DFT results

| formula | symmetry | case | theory | remark | result |
|---|---|---|---|---|---|
| Ir₉Ta₂Zr | No. 123 | neutral Ir vacancy (site 4 of 4), 24-atom cell, μ_i = μ_i(pure element) | r²SCAN | - | ΔE_f 3.1 eV |
| Tl₂CaBr₄ | No. 12 | (100) facet, 12.2 Å thick film | HSE | - | valence band maximum below the vacuum level 6.8 eV |
| Ni₃Co | No. 123 | (110) facet, 3.5 Å thick film | optPBE-vdW | - | density of electronic states g(E) within roughly 0.2 eV on either side of the Fermi level 1.531 states/eV per atom; spin polarization around the Fermi energy -77.51 %; largest atomic spin magnetic moment 1.835 Bohr magnetons |
| B2 AlIr | - | substitutional Bi on the Al site, 1 of 16 replaced | r²SCAN | - | density of electronic states g(E) within roughly 0.4 eV on either side of the Fermi level 0.501 states/eV per atom |
| RhMgSr₂O₆ | No. 87 | (100) facet, 8.3 Å thick film | MACE-MPA-0 (machine-learned potential) | not the ground state | surface formation energy 1.0 J/m² |
| CsBrF₆ | No. 148 | - | LDA | - | harmonic mean of the directional hole effective masses 2.551 mₑ |
| Mg₂Si | No. 225 | substitutional Ir on the Mg site, 1 of 32 replaced | r²SCAN | - | substitution energy E_sub 1.5 eV |
| SnPt₂ | No. 139 | (100) facet, 3.9 Å thick film | PET-MAD-S 1.6 (machine-learned potential) | - | surface formation energy 1.5 J/m² |
| FeCo5 | Cmmm | (010) surface, 15.8 Å film | HSE | doubtful: it includes the strain energy of another functional's geometry | surface formation energy 1.9 J/m² |
| FeCd₄OSe₄ | No. 82 | - | SCAN+rVV10 | - | total magnetic moment per atom 0.4 μB per atom |
| CuLa₂CsSe₄ | No. 63 | substitutional P on the Se site (next to 1 Cu), 1 of 16 replaced | GGA-PBEsol | - | substitution energy E_sub 2.3 eV |
| Nb₄BaO₆ | No. 123 | substitutional Ca on the Ba site, 1 of 4 replaced | LDA | - | density of electronic states g(E) within roughly 0.4 eV on either side of the Fermi level 0.283 states/eV per atom |